DFT results

compound & space group & theory & result \\
\hline
ScTi2Sb & Cmcm & DFT-r2SCAN & mean Bader charge on scandium atoms 1.43 e; mean Bader charge on titanium atoms 0.31 e; mean Bader charge on antimony atoms -2.06 e \\
Ag6S2F & C2/m & DFT-r2SCAN & mean Bader charge on silver atoms 0.38 e; mean Bader charge on sulfur atoms -0.75 e; mean Bader charge on fluorine atoms -0.77 e \\
La2AgAl & Pmm2 & DFT-r2SCAN & mean Bader charge on lanthanum atoms 1.09 e; mean Bader charge on silver atoms -1.22 e; mean Bader charge on aluminum atoms -0.96 e \\
Ca2IrPd3As4 & P-4m2 & DFT-r2SCAN & mean Bader charge on calcium atoms 1.46 e; mean Bader charge on iridium atoms -0.64 e; mean Bader charge on palladium atoms -0.44 e; mean Bader charge on arsenic atoms -0.24 e \\
Ca2Pd17 & R-3m & DFT-r2SCAN & mean Bader charge on calcium atoms 1.48 e; mean Bader charge on palladium atoms -0.17 e \\
ScCoRhGa & F-43m & DFT-r2SCAN & mean Bader charge on scandium atoms 1.52 e; mean Bader charge on cobalt atoms -0.43 e; mean Bader charge on rhodium atoms -1.20 e; mean Bader charge on gallium atoms 0.11 e \\
KIn2AcI6 & R3 & r²SCAN+rVV10 & mean Bader charge on potassium atoms 0.84 e; mean Bader charge on indium atoms 0.65 e; mean Bader charge on actinium atoms 2.05 e; mean Bader charge on iodine atoms -0.70 e \\
CaMgAu2Al & I-4m2 & DFT-r2SCAN & mean Bader charge on calcium atoms 1.46 e; mean Bader charge on magnesium atoms 1.55 e; mean Bader charge on gold atoms -2.19 e; mean Bader charge on aluminum atoms 1.37 e \\
CuCr4RhSe8 & F-43m & DFT-r2SCAN & mean Bader charge on copper atoms 0.49 e; mean Bader charge on chromium atoms 1.22 e; mean Bader charge on rhodium atoms 0.28 e; mean Bader charge on selenium atoms -0.71 e \\
SrCa2Cu2 & Cmc21 & r²SCAN+rVV10 & mean Bader charge on strontium atoms 1.07 e; mean Bader charge on calcium atoms 0.87 e; mean Bader charge on copper atoms -1.40 e \\
TlIn2Ga3I6 & C2/m & r²SCAN+rVV10 & mean Bader charge on thallium atoms 0.57 e; mean Bader charge on indium atoms 0.62 e; mean Bader charge on gallium atoms 0.55 e; mean Bader charge on iodine atoms -0.58 e \\
MgTaPd14 & P4/mmm & DFT-r2SCAN & mean Bader charge on magnesium atoms 1.62 e; mean Bader charge on tantalum atoms 1.68 e; mean Bader charge on palladium atoms -0.24 e \\
C8H10O4 & P-1 & r²SCAN+rVV10 & mean Bader charge on carbon atoms 0.49 e; mean Bader charge on hydrogen atoms 0.09 e; mean Bader charge on oxygen atoms -1.19 e \\
C8H10N4Se2 & C2/c & r²SCAN+rVV10 & mean Bader charge on carbon atoms 0.49 e; mean Bader charge on hydrogen atoms 0.09 e; mean Bader charge on nitrogen atoms -1.28 e; mean Bader charge on selenium atoms 0.18 e \\
BaMg3Ag & P21/m & DFT-r2SCAN & mean Bader charge on barium atoms 1.04 e; mean Bader charge on magnesium atoms 0.40 e; mean Bader charge on silver atoms -2.24 e \\
Ra2PbTeO6 & Fm-3m & DFT-r2SCAN & mean Bader charge on radium atoms 1.64 e; mean Bader charge on lead atoms 1.46 e; mean Bader charge on tellurium atoms 3.33 e; mean Bader charge on oxygen atoms -1.35 e \\